alpha-gallium nitride, beryllium replacing gallium adjacent to manganese replacing gallium, charge +1, spin 1, about Cs symmetry, nucleus: Mn with 4 N at 1.72 to 1.84 Å, part of the defect and with the most spin; HSE06 (remark: not checked against measurements); ⁵⁵Mn NQCC (eQV_zz/h) -17.0 MHz; electric field gradient asymmetry parameter 0.11